DFT results

r2SCAN run on FeSb (Cmcm) finished: cell volume per atom = 18.5 Å³/atom
r2SCAN+rVV10 run on hafnium tin sulfide HfSn2S6 (P-3m1), (0001) surface finished: E_surf = 0.14 J/m²
r2SCAN run on Ru: the Ru(0001) surface with 1 C and 3 O added, structure 3d4308 finished: relative energy (starting structure = 0) = -0.71 eV
rev-vdW-DF2 run on K2CuInCl6 (R3) finished: cell volume per atom = 26.5 Å³/atom
r2SCAN run on thorium protactinium arsenide ThPa3As (I4/mmm) finished: cell volume per atom = 24.9 Å³/atom
r2SCAN run on Ti4Co2Ga16H (I4mm), no spin finished: cell volume per atom = 14.6 Å³/atom
r2SCAN run on UVO5F (C2/m) finished: calculated minimum direct band gap = 2.03 eV
r2SCAN run on Os-Be compound OsBe (Pm-3m) finished: E_f = -0.01 eV per atom
r2SCAN run on perovskite strontium stannate (Pnma), neutral missing oxygen atom (VO), oxygen chemical potential at its upper limit finished: E_form = 4.70 eV
r2SCAN run on nickel zinc antimonide NiZnSb2 (P-3m1) finished: cell volume per atom = 19.7 Å³/atom
r2SCAN run on tetragonal AlPt3 (P4/mbm) finished: ρ = 17.23 g/cc, energy relative to the most stable decomposition products = -37 meV per atom, E_coh = 5.89 eV per atom, total DOS at the Fermi energy = 0.51 per eV per atom; vs observed: AlPt3 (phase not stated): density 17.453 g/cm³ (X-ray)
HSE06 run on potassium pertechnetate (KTcO4) (Pnma) finished: calculated minimum direct band gap = 4.93 eV
r2SCAN run on carbon dioxide phase V finished: electronic dielectric permittivity ε_el (r2SCAN meta-GGA) = 3.09
RPBE run on Ho-Ru-Pt compound Ho2RuPt (Immm), (010) surface finished: ΔE_ads of undissociated N2 at the RPBE level = -0.99 eV
PBE run on barium nickel phosphide BaNiP (P63/mmc) finished: calculated energy gap = 0.00 eV
r2SCAN+rVV10 run on defect chalcopyrite ZnGa2S4 (I-4), (103) surface finished: E_surf = 0.82 J/m²